Calculated properties

1. tetragonal CuZn2InSe4 (copper zinc indium selenide) (I-42m): r2SCAN+rVV10 theoretical density 5.57 g/cm^3, ΔE vs. competing phases 5 meV/atom, cohesive energy 3.30 eV per atom